Computed values

Q: What does r2SCAN give for orthorhombic PbMg2SeTe2 (Imm2)?
A: The largest Te–ligand distance in the first coordination shell is 3.121 Å.

Q: What does rev-vdW-DF2 give for orthorhombic tin monotelluride (Cmcm) (ε_[100] = -0.5%, uniaxial)?
A: The largest Te–ligand distance in the first coordination shell is 3.206 Å and the ⟨ε⊥⟩ is 0.174 %.

Task: estimate the PBE+D3(BJ) result for monoclinic indium monotelluride (C2/m) (biaxially strained by -1.5% in the (001) plane).
Answer: largest Te–ligand distance in the first coordination shell 2.906 Å and strain component in the direction normal to (001) 3.132 %

Q: What does LDA give for monoclinic Sb4SeTe5 (C2/m) (ε_[100] = -0.5%, uniaxial)?
A: The largest Te–ligand distance in the first coordination shell is 3.097 Å and the ⟨ε⊥⟩ is 0.134 %.